First-principles data

| Crystal | Symmetry | Theory | Bulk modulus B_0 [GPa] |
|---|---|---|---|
| BaIn₈Ni₂Rh₄Sr | P2/m | PET-OMat-S (machine-learned potential) | 59 |